Simulation summary

formula	space group	theory	rigidity modulus [GPa]	Young's modulus E [GPa]
Ac4GeTe3	No. 65	r2SCAN+rVV10	29	74
LiCe3S6	No. 36	r2SCAN+rVV10	29	75